Calculated properties

With r2SCAN, we obtain for K-substituted Σ7 (321)[-111] symmetric tilt GB of fcc Au (0.32 nm² of boundary per K atom, tensile test along the boundary normal at T = 0 K, in-plane lattice constants held fixed, 44-site bicrystal, shortest in-plane dimension 5.1 Å, boundary separation 12 Å, zero strain at the length of the solute-free bicrystal) (remark: a rearranged structure's, as it gave way in part first, so it may depend much on the loading steps) an Au–Au distance across the most strained bond at the point of maximum stress of 5.99 angstrom, a radius of the largest void at peak stress, measured to the nearest nucleus of 2.8 angstrom and a largest shear offset between neighbouring atoms at the highest stress of 2.6 angstrom.